Calculated properties

ωB97X-D3(BJ) predicts that gaseous Sc(OAc)3⁺ (doublet, rearranged, cation of: tris(acetato)scandium) has a shortest Sc-O distance of 2.029 Å.